Computed values

ZrCuNaO₃ (Cmcm, no. 63) was studied in N12, where its theoretical smallest direct gap equals 2.808 eV.